Simulation summary

[DFT (r2SCAN)] H|Si2|H at +0.7% strain with 18.5×10¹² electrons per cm²: Stark shift ΔEg = -6 meV, VG = 2.51 V, capacitive equivalent thickness = 1.66 nm
[our DFT code (LDA, charged gate)] H|Si2|H with 14×10¹² holes per cm²: Stark shift ΔEg = -5 meV, capacitive equivalent thickness = 1.69 nm
[VASP (PBE, rigid bands)] H/Si6/CH3 slab with −3% strain and hole doping of 16.5×10¹² cm⁻²: Stark shift ΔEg = -103 meV
[VASP (PBE, rigid bands)] Br|Ge4|Br at −2% strain with 20×10¹² electrons per cm²: Stark shift ΔEg = -20 meV